Nb5Al (Cmmm) by HSEsol -> density of states N(E) averaged over approximately EF ± 0.2 eV 0.718 states/eV per atom
1T-tantalum carbosulfide (P-3m1) by HSE12 -> calculated Eg 0.00 eV
Co2Ga5La (Immm), (100) face, film thickness 6.0 Å by HSE06 -> density of states N(E) averaged over approximately EF ± 0.2 eV 0.564 states/eV per atom
Mg8SiGe3O16 (Pm) by SevenNet-0 (machine-learned potential) -> polycrystalline transverse sound velocity 4.092 km s⁻¹, θD from the mean sound velocity 606.5 K
AgAl7La2 (P-4m2), germanium incorporated on the aluminum sublattice (site 2 of 5), substitution level 1/28 by r2SCAN -> density of states N(E) averaged over approximately EF ± 0.4 eV 0.347 states/eV per atom
zirconium(IV) silicate (I4_1/amd) by HSE06 -> lattice parameter along the a axis 6.617 angstrom, lattice constant c 5.967 angstrom [observed: a = 6.604, c = 6.006 Å (zircon, natural, annealed 1 h at 1100 C in borate flux, X-ray powder diffraction)]
GeO8Sc4 (C2/m), (110) face, film thickness 8.9 Å by r2SCAN+D3(BJ) -> E_vac − E_VBM 5.71 eV
La8Sb5Si (I-4), neutral silicon antisite on the antimony site (site 1 of 2), 28 atoms per supercell, pure elements as reference by HSE06 (remark: doubtful: it includes the strain energy of another functional's geometry) -> defect formation energy 1.40 eV
Ca2RhIn3 (P63/mmc), (10-10) surface, 10.2 Å film by HSE06 -> density of states N(E) averaged over approximately EF ± 0.2 eV 0.487 states/eV per atom
AsGa4In2N5 (P3), neutral vacant indium site (4-fold site), 36 atoms/cell by r2SCAN -> cell spin magnetic moment 3 μ_B, largest local magnetic moment (spin contribution) 0.606 μ_B
AsInS3, neutral vacant sulfur site (next to 1 As and 2 In) in a sheet, 20 atoms per supercell, pure elements as reference by PBEsol -> defect formation energy 1.66 eV
ordered CdS0.6Se0.4 (Immm), (100) face, film thickness 7.7 Å by PET-MAD-S 1.6 (machine-learned potential) -> surface energy 0.64 J m⁻²